First-principles data

formula, space group, case, functional, remark, result
FePd5Sb, P4/mmm, -, AM05, -, "near-Fermi-level density of states (DOS, window half-width ≈ 0.4 eV) 0.554 states/eV per atom; maximum spin magnetic moment on a single atom 3.327 μ_B"
TlRbLi2Te2, P4mm, -, MACE-MPA-0 (machine-learned potential), without LO-TO splitting, highest Γ-point phonon frequency 320 cm-1
Ba2PbS3, P-3m1, "P-3m1 site ordering, fraction of unlike pairs = 33%", CAM-B3LYP, -, calculated band-gap energy 5.4 eV
Al6Si5, R-3c, uniaxially strained by +2% along [0001], GGA-PBEsol, -, directional harmonic mean hole mass ⟨1/mh*⟩⁻¹ 0.330 m_e; ΔE vs. the undeformed cell 3.301 meV/atom; longitudinal stress in uniaxial tension (+) or compression (−) 2.815 GPa
In2SnC, P63/mmc, -, optPBE-vdW, -, formation energy from the elements 0.6 eV/atom
C10H6B2F4N4, C2/m, external pressure of 4 GPa, r²SCAN+D3(BJ), -, maximum first-shell H–neighbour separation r_max 1.074 Å; volumetric change -14.47 %
Co3Pd5, P4/mmm, -1.5% (001) biaxial strain, GGA-PBEsol, -, ε⊥ (normal to the (001) plane) 1.788 %
Zr4In2AlGa, Cmmm, -2% (001) biaxial strain, HSE, -, average of the two in-plane principal stresses (tension taken as positive) -4.711 GPa
Hf2Si, P-62m, -, HSE, -, volume 19 Å³/atom
SrAu2Sn2, P4/nmm, same cell size and shape as SrAu2Zn2, r²SCAN, -, average distance from each atom to its closest neighbor 2.731 Å; mean first-shell distance at the Sn site 2.617 Å
Hf4VMoN4, Cm, -, MACE-MPA-0 (machine-learned potential), -, arithmetic mean of the Voigt and Reuss shear moduli 115.9 GPa; modulus of elasticity (Hill average) 299.8 GPa; νH 0.294; longitudinal wave velocity of the polycrystalline aggregate 5.776 km s⁻¹; transverse elastic wave velocity in the polycrystal 3.122 km s⁻¹; Debye temperature from elastic wave velocities 443.4 K
beta′-TaRu, -, -, SG4, -, calculated band-gap energy 0.0 eV
CaTiP2O8, C2/m, +1.2% (100) biaxial strain, GGA-PBEsol, -, lowest photon energy hν with α ≥ 10 μm⁻¹ 3.120 eV; R(589 nm) 13.31 %; refractive index at 589 nm 2.149; 589 nm extinction coefficient 0.000; refractive index at 193 nm 1.786; 193 nm extinction coefficient 0.344
Y4AsP2Se, P2/m, -, PET-MAD-S 1.6 (machine-learned potential), -, arithmetic mean of the Voigt and Reuss shear moduli 53.38 GPa; modulus of elasticity (Hill average) 129.9 GPa; νH 0.216; longitudinal wave velocity of the polycrystalline aggregate 5.423 km s⁻¹; transverse elastic wave velocity in the polycrystal 3.262 km s⁻¹; Debye temperature from elastic wave velocities 374.2 K
Ag2PbMo2O8, R-3m, -, revTPSS, -, electron effective mass 1.38 m_e
WCr2PtC, P4/mmm, "+1% (001) biaxial strain, out-of-plane dimension fixed", GGA-PBEsol, -, net spin moment 0.0 μ_B/atom
BaTiAs2O8, P-3, -, MACE-MPA-0 (machine-learned potential), without LO-TO splitting, highest Γ-point phonon frequency 891 cm-1
KYO2, P63/mmc, external pressure of 10 GPa, r²SCAN, -, volume 15 Å³/atom
BaGa2Se2Te2, Cccm, -, GGA-PBEsol, -, transverse elastic wave velocity in the polycrystal 1.726 km s⁻¹; Debye temperature from elastic wave velocities 181.1 K
ScInPbCl6, P312, -, HSE, -, calculated lowest direct bandgap 4.417 eV
Ge5SnS5Se, P3m1, -, GGA-PBEsol, -, a-axis length 3.821 Å; lattice parameter c 19.25 Å; mass density 4.919 g cm⁻³; average distance from each atom to its closest neighbor 2.620 Å; shortest S–X distance (X in the first shell) 2.580 Å; maximum first-shell S–neighbour separation r_max 2.809 Å
BaVNiAs2, I-4m2, spin-parallel state, r²SCAN, -, calculated band-gap energy 0.0 eV
MnCu4ZnAlGa, P4/mmm, -, r²SCAN, -, net spin moment 0.5 μ_B/atom
Ga2B4N3P3, P3m1, -, HSE, -, formation energy from the elements -0.2 eV/atom
NbS2, C2/m, -, rev-vdW-DF2, -, volume 19 Å³/atom
C4H20Al4Cl2P2O6, P-1, -, rVV10, doubtful: the cell isn't fully relaxed, calculated band-gap energy 2.3 eV
Pb2SiGe2, Cm, uniaxially strained by -1% along [100], r²SCAN, -, ΔE vs. the undeformed cell 0.844 meV/atom; longitudinal stress in uniaxial tension (+) or compression (−) -0.796 GPa
AuCuCoSn, Ama2, -, r²SCAN, -, net spin moment 0.4 μ_B/atom
Co2PdPt4, I4mm, on the lattice of Co2PdNi4, GGA-PBEsol, -, "near-Fermi-level density of states (DOS, window half-width ≈ 0.2 eV) 1.099 states/eV per atom; degree of spin polarisation around EF -6.01 %; maximum spin magnetic moment on a single atom 1.485 μ_B"
C5FeO5, C2/c, external pressure of 3 GPa, HSE06+D3, -, maximum first-shell C–neighbour separation r_max 1.145 Å; volumetric change -16.36 %
epsilon-Ti2N, P42/mnm, -, rSCAN, -, "near-Fermi-level density of states (DOS, window half-width ≈ 0.2 eV) 0.460 states/eV per atom"
WTiS4, Cm, -, HSE06+D3(BJ), doubtful: it includes the strain energy of another functional's geometry, formation energy from the elements -1.1 eV/atom